Computed values

## Zr2Pd2Ag2InAl (P-4m2), neutral Al vacancy, 32-atom cell
SCAN+rVV10 results
electronic DOS in a window of about ±0.4 eV centered on the Fermi energy: 0.437 states/eV per atom

## trigonal SnPt4Se10 (P-3m1, #164), bismuth substituting for tin (Bi_Sn), sublattice concentration 1/4
r2SCAN meta-GGA results
electronic DOS in a window of about ±0.4 eV centered on the Fermi energy: 0.157 states/eV per atom